DFT results

crystal & symmetry & case & method & remark & E$_m$ in the (001) plane [eV] & upper bound on the migration barrier for three-dimensional diffusion [eV] & E$_{saddle}$,max (solute hops) − E$_{min}$ (solute–vacancy pair) [eV] \\
\hline
tungsten carbide (WC) & P$\bar{6}$m2 & Y diffusion by exchange with a vacancy, on W's site, paired with a vacancy of W & RPBE on r2SCAN geometries & not checked against measurements; activation energies built on it missed their lab check & 4.21 & 4.25 & 1.32 \\